Within DFT (r2SCAN), Ca3Ni2Ga4 (C2/m) is found to have a DOS(E_F) of 0.55 per eV per atom.